Calculated properties

| Crystal | Space group | Case | Functional | Remark | Result |
|---|---|---|---|---|---|
| indium selenide bromide | P3m1 | - | LDA | - | hole effective mass mh* harmonically averaged over directions 0.614 m_0 |
| MgCd2SSe2 | P3m1 | - | vdW-DF-cx | doubtful: the gap is so narrow that the bands may be inverted | hole effective mass mh* harmonically averaged over directions 0.554 m_0 |
| ordered CsMg0.5Cd0.5Sb0.75As0.25 | Fmm2 | at p = 1.5 GPa | PBEsol | doubtful: the gap is so narrow that the bands may be inverted | hole effective mass mh* harmonically averaged over directions 0.363 m_0 |
| YCl3 | Pmmn | - | PBEsol | doubtful | hole effective mass mh* harmonically averaged over directions 1.805 m_0 |
| TeSO4 | C2/c | - | rev-vdW-DF2 | - | hole effective mass mh* harmonically averaged over directions 2.683 m_0 |
| Th4N2As2SO | C222 | - | PBEsol | - | hole effective mass mh* harmonically averaged over directions 0.285 m_0; median optical excitation energy 2.909 eV |
| PbCdSe2 | P3m1 | at 4 GPa | PBEsol | - | hole effective mass mh* harmonically averaged over directions 0.721 m_0 |
| Y4Ta3NbO16 | C2 | - | mBJ | - | hole effective mass mh* harmonically averaged over directions 2.250 m_0 |
| CaGaAlSe3Te | P1 | - | PBEsol | doubtful | hole effective mass mh* harmonically averaged over directions 0.899 m_0 |
| Mg3BN3 | P4/mmm | - | vdW-DF2 | doubtful | hole effective mass mh* harmonically averaged over directions 1.141 m_0 |
| tantalum(V) nitride | Cmcm | [100] axis strained by +3%, remaining dimensions unchanged | PBEsol | doubtful | hole effective mass mh* harmonically averaged over directions 0.560 m_0 |
| Rb4HfTe4 | I-42m | - | r2SCAN | - | hole effective mass mh* harmonically averaged over directions 2.228 m_0 |
| lead bromochloride | Cmmm | constrained to the CaBrCl lattice | rev-vdW-DF2 | - | hole effective mass mh* harmonically averaged over directions 0.760 m_0 |
| LuInCl6 | C2/m | - | r2SCAN+D3(BJ) | doubtful | hole effective mass mh* harmonically averaged over directions 1.622 m_0 |
| SrTaBiO6 | P312 | - | mBJ | - | hole effective mass mh* harmonically averaged over directions 5.700 m_0 |
| KTl2TaSe4 | I-42m | - | r2SCAN | - | hole effective mass mh* harmonically averaged over directions 0.597 m_0; Voigt–Reuss–Hill shear modulus 5.52 GPa; Hill-averaged Young's modulus 15.18 GPa; elastic stiffness coefficient c11 49.29 GPa; elastic stiffness coefficient c12 8.72 GPa |